- F on Se's site in free-standing monolayer 2H-MoSe2: dielectric-dependent range-separated hybrid r2SCAN (remark: such values missed their lab check) (+/0) thermodynamic transition level above the valence band edge 1.20 eV, (+/0) thermodynamic transition level below the conduction band edge 1.23 eV, absolute (+1/0) transition level (vacuum level = 0) -4.78 eV, (0/-) thermodynamic transition level above the valence band edge 2.21 eV, (0/-) thermodynamic transition level below the conduction band edge 0.23 eV, absolute (0/-1) transition level (vacuum level = 0) -3.78 eV